Simulation summary

At the DFT (r2SCAN) level, the (21-30) surface plane of Li8SiO6 (space group No. 185) (top layer LiO (out of Li2O), then LiO (out of Li2O), Li (out of Li2O), Li3O3, Li (out of Li2O) and Li, from the bulk band edges) shows an EA of -0.17 eV.

According to r2SCAN+rVV10, the (110) surface plane of Bi2PdCs2 (space group No. 63) (top layer Cs, then Bi and Cs, from the bulk band edges) has an EA of 1.80 eV.